DFT results

Crystal; Symmetry; Functional; Remark; Result
MgZrOs2C4; P4mm; PET-OMAD-S (machine-learned potential); -; bulk modulus 210 GPa
monoclinic AlO₃Sc; C2/m; PBE; doubtful: it includes the strain energy of another functional's geometry; E_form -3.23 eV atom⁻¹